DFT results

Sb_{P} in GaPO₂S₂ in P1, No. 1 (1 out of 6) was studied in hybrid DFT (HSE06), where its lattice parameter a equals 5.214 Å, its unit-cell edge length b equals 5.462 Å, its c-axis length equals 5.507 Å, its average distance from the dopant site to its 2 nearest neighbors equals 1.877 Å and its lattice volume change on a per-atom basis equals 3.182 %. Cs₃KS₂ in P4̄m2, No. 115 was studied in hybrid DFT (HSE06), where its calculated max. energy gap near E_F equals 2.763 eV and its calculated ε(lowest unoccupied) − ε(highest occupied) equals 2.763 eV.